Simulation summary

Calculations on K2NiF4-type Sr2VO4 (-0.75% biaxial strain parallel to (001)) with r2SCAN yield an out-of-plane strain normal to (001) of 0.589 %. Calculations on tetragonal caesium superoxide (+1.2% biaxial strain parallel to (001)) with r2SCAN yield an out-of-plane strain normal to (001) of -0.161 %.